{"compound": "BGaP2", "space_group": "R3m", "method": "PW91", "electron effective mass [m_e]": 0.33}